Calculated properties

With DFT-PBEsol, we obtain for Ag3 Au1 Ge1 Sb3 (P4/mmm, tetragonal) (remark: doubtful: the cell and its end members may not have kept one structure) an energy of mixing from Au4GeSb3 and Ag4GeSb3 in the Pm-3m structure of 2.750 meV/atom.